Compound, System, Method, Remark, Result
short-circuited ZrN(111)/wz-Al0.75Y0.25N(0001)/ZrN(111) heterostructure with each electrode terminated by its N plane, "8 cation planes thick, ordered alloy with zigzag chains of the rarer cation, rock-salt ZrN strained to fit the film, single domain, at the interface that the polarization points toward", r2SCAN+rVV10, not checked against measurements; an electrode reconstructed; an interface reacted, distance between the film's outermost cation plane and the first electrode plane 2.01 Å; vertical buckling in the electrode's terminating layer at the interface 0.21 Å; electrode Bader charge (half nearest the interface) -4.73 e/nm²; Bader atomic charge averaged over the film's outermost N atoms -2.27 e; maximum protrusion of film nitrogen beyond the film's outermost cations -0.39 Å
short-circuited TiN(111)/wz-Al0.67Sc0.33N(0001)/TiN(111) heterostructure with each electrode terminated by its Ti plane, "8 cation planes thick, ordered alloy with zigzag chains of the rarer cation, rock-salt TiN strained to fit the film, abrupt single-domain model, with W in place of the metal of the electrode's first plane at its top interface, polarized toward the top interface, at the interface that the polarization points away from", r2SCAN+rVV10, not checked against measurements; the electrode is strained by up to 5.6%; an electrode reconstructed, distance between the film's outermost cation plane and the first electrode plane 2.45 Å; vertical buckling in the electrode's terminating layer at the interface 0.07 Å; electrode Bader charge (half nearest the interface) 5.89 e/nm²; Bader atomic charge averaged over the film's outermost N atoms -2.18 e; maximum protrusion of film nitrogen beyond the film's outermost cations 0.87 Å
ferroelectric Pca2_1 Hf0.5Zr0.5O2(001) film sandwiched between Mo(110) electrodes under short-circuit conditions, "8 cation planes thick, ordered alloy, bcc Mo strained to fit the film, abrupt single-domain model, polarization counted from cubic fluorite, with Ru in place of the metal of the electrode's first plane at its top interface, polarized away from the top interface, at the interface that the polarization points toward", r2SCAN+rVV10, not checked against measurements; the film reconstructed here, distance between the film's outermost cation plane and the first electrode plane 2.58 Å; vertical buckling in the electrode's terminating layer at the interface 0.30 Å; electrode Bader charge (half nearest the interface) 0.53 e/nm²; Bader atomic charge averaged over the film's outermost O atoms -1.26 e; maximum protrusion of film oxygen beyond the film's outermost cations 1.09 Å
polar tetragonal (P4mm) PbTiO3(001) slab between the (001) faces of two short-circuited platinum electrodes, "17 cation planes thick, ending in TiO2, fcc Pt strained to fit the film, abrupt single-domain model, with Al in place of all the outermost cations at its top interface, polarized toward the top interface, reached by spontaneous reversal from the opposite polarity, at the interface that the polarization points toward", r2SCAN+rVV10, not checked against measurements; the film reconstructed here, distance between the film's outermost cation plane and the first electrode plane 2.19 Å; vertical buckling in the electrode's terminating layer at the interface 0.00 Å; electrode Bader charge (half nearest the interface) -0.43 e/nm²; Bader atomic charge averaged over the film's outermost O atoms -1.40 e; maximum protrusion of film oxygen beyond the film's outermost cations -0.05 Å
a shorted capacitor of polar (Pca21) Hf0.5Zr0.5O2 (111) between Ru(0001) electrodes, "6 cation planes thick, ordered alloy, hcp Ru strained to fit the film, abrupt single-domain model, polarization counted from cubic fluorite, with Al in place of the metal of the electrode's first plane at its top interface, polarized toward the top interface, at the interface that the polarization points toward", r2SCAN+rVV10, not checked against measurements, distance between the film's outermost cation plane and the first electrode plane 2.80 Å; vertical buckling in the electrode's terminating layer at the interface 0.32 Å; electrode Bader charge (half nearest the interface) 1.98 e/nm²; Bader atomic charge averaged over the film's outermost O atoms -1.47 e; maximum protrusion of film oxygen beyond the film's outermost cations 0.97 Å
a shorted capacitor of polar (Pca21) ZrO2 (001) between W(110) electrodes, "8 cation planes thick, bcc W strained to fit the film, abrupt single-domain model, polarization counted from cubic fluorite, with 1/2 F added for each outermost cation at its top interface, polarized toward the top interface, at the interface that the polarization points away from", r2SCAN+rVV10, not checked against measurements, distance between the film's outermost cation plane and the first electrode plane 2.79 Å; vertical buckling in the electrode's terminating layer at the interface 0.24 Å; electrode Bader charge (half nearest the interface) 3.11 e/nm²; Bader atomic charge averaged over the film's outermost O atoms -1.26 e; maximum protrusion of film oxygen beyond the film's outermost cations 1.41 Å
shorted capacitor with a tetragonal PbTiO3 (001) ferroelectric layer (P4mm) on SrRuO3(001) with SrO termination and under Al(001), "17 cation planes thick, ending in TiO2, cubic perovskite SrRuO3 and fcc Al strained to fit the film, abrupt single-domain model, polarized away from the top interface, reached by spontaneous reversal from the opposite polarity, at the interface that the polarization points toward", r2SCAN+rVV10, not checked against measurements; an electrode reconstructed; the film reconstructed here, distance between the film's outermost cation plane and the first electrode plane 1.94 Å; vertical buckling in the electrode's terminating layer at the interface 0.29 Å; electrode Bader charge (half nearest the interface) -0.58 e/nm²; Bader atomic charge averaged over the film's outermost O atoms -1.29 e; maximum protrusion of film oxygen beyond the film's outermost cations -0.21 Å